{"compound": "Tl3Mn2Cl2F5", "space_group": "I4/mmm", "method": "r2SCAN+U+rVV10", "mean Bader basin volume V_Bader of Tl [Å^3]": 26.1, "mean Bader basin volume V_Bader of Mn [Å^3]": 10.0, "mean Bader basin volume V_Bader of Cl [Å^3]": 28.1, "mean Bader basin volume V_Bader of F [Å^3]": 13.6}